Simulation summary

rev-vdW-DF2 predicts that solid Ga3(CH4N)3H6 (CH4N has SMILES C[NH-]) (molecular crystal, space group Pna21, 4 formula units per primitive cell) has an average gallium–nitrogen bond length of 2.003 Å, an intermolecular d$_{min}$(H···H) of 1.86 Å, a min. intermol. N-H dist. of 2.78 Å, a min. intermol. C-H dist. of 3.11 Å and an intermolecular d$_{min}$(Ga···Ga) of 4.33 Å.